DFT results

formula, system, functional, remark, thermodynamic energy threshold E_thr at 0 K [eV]
gas-phase ion-pair formation e⁻ + AlCl2(OEt) → AlCl(OEt)⁺ + Cl⁻ + e⁻, -, CCSD(T)//ωB97X-D3(BJ), not checked against measurements, 8.74
gas-phase dissociative electron attachment e⁻ + SiH3(OPh) → SiH2(OPh) + H⁻, -, PBE0-D3(BJ)//ωB97X-D3(BJ), not checked against measurements, 3.14
gas-phase electron-impact dissociative ionization e + AlCl(OH)2 → Al(OH)2⁺ + Cl + 2e, -, r²SCAN-D4//ωB97X-D3(BJ), not checked against measurements; a structure keeps a stray imaginary mode, 12.42
the gas-phase ion-pair formation e⁻ + Ir(CO)3(NO) → Ir(CO)2(NO)⁻ + CO⁺ + e⁻, -, ωB97M-V//ωB97X-D3(BJ), not checked against measurements, 13.32
gas-phase ion-pair formation e⁻ + Sc(OMe) → Sc⁺ + OCH3⁻ + e⁻, -, B2GP-PLYP-D3(BJ)//ωB97X-D3(BJ), not checked against measurements; spin-contaminated, 9.49
electron-induced heterolytic cleavage SiH(OSiH3) → Si(OSiH3)⁺ + H⁻ in the gas phase, -, B2GP-PLYP-D3(BJ)//ωB97X-D3(BJ), not checked against measurements, 8.72
Cl-loss channel forming Zr(OH)3⁻ in DEA to gaseous ZrCl(OH)3, -, ωB97M-V//ωB97X-D3(BJ), not checked against measurements, 4.93
gas-phase dissociative ionization e⁻ + MeOCH2CH2OMe → CH3OCH2CH2⁺ (rearranged) + OCH3 + 2 e⁻, "parent molecule: 1,2-dimethoxyethane", PBE0-D3(BJ)//ωB97X-D3(BJ), -, 9.37
the gas-phase dissociative ionization e⁻ + SiH2(OSiH3) → SiH(OSiH3) + H⁺ + 2 e⁻, -, PBE0-D3(BJ)//ωB97X-D3(BJ), not checked against measurements, 16.15
PF3⁻ formation from Rh(PF3)4 by gas-phase DEA with loss of neutral Rh(PF3)3, -, PBE0-D3(BJ)//ωB97X-D3(BJ), not checked against measurements, 1.58
the gas-phase dissociative electron attachment e⁻ + BMeCl2 → BMeCl⁻ + Cl, -, PBE0-D3(BJ)//ωB97X-D3(BJ), not checked against measurements, 4.70
gas-phase electron-impact dissociative ionization MoCl2Br2 + e⁻ → Cl⁺ + MoClBr2 + 2e⁻, -, B2GP-PLYP-D3(BJ)//ωB97X-D3(BJ), not checked against measurements, 16.44
electron-induced heterolytic cleavage GeCl3 → GeCl2⁺ + Cl⁻ in the gas phase, -, PBE0-D3(BJ)//ωB97X-D3(BJ), not checked against measurements, 8.54
gas-phase electron-impact dissociative ionization e + AlH3(OH2) → AlH2(OH2)⁺ + H + 2e, -, B2GP-PLYP-D3(BJ)//ωB97X-D3(BJ), not checked against measurements, 9.18
the gas-phase ion-pair formation e⁻ + BHEt → BH⁻ + C2H5⁺ + e⁻, -, r²SCAN-D4//ωB97X-D3(BJ), not checked against measurements, 11.49
gas-phase dissociative electron attachment e⁻ + SiF3(NMe2) → SiF2(NMe2) + F⁻, -, PBE0-D3(BJ)//ωB97X-D3(BJ), not checked against measurements, 3.48